Computed values

formula  symmetry  system  theory  largest lasting moment of a d shell in the paramagnet [μB]  largest instantaneous moment of a d shell [μB]
MnGaGe  P4/nmm  Sn substituting for Ge, 1 in 8  PBEsol+DMFT  2.607  3.027
AgCrTiS4  P2, #3  -  PBEsol+DMFT  3.047  3.283